Calculated properties

Task: estimate the harmonic transition-state theory on r²SCAN+rVV10//rev-vdW-DF2 result for dissociation of adsorbed cyclo[C(CH)CHCHCHCH] into cyclo[C(C)CHCHCHCH]* and H* on Rh(100) (remark: the same calculation in rev-vdW-DF2 missed its lab check on barriers).
Answer: log10 of the forward rate constant in s⁻¹ (200 °C) 8.9, log10 of the forward rate constant in s⁻¹ (300 °C) 9.7, log10 of the forward rate constant in s⁻¹ (400 °C) 10.3 and log10 of the backward rate constant in s⁻¹ (300 °C, per site at unit coverages) 6.9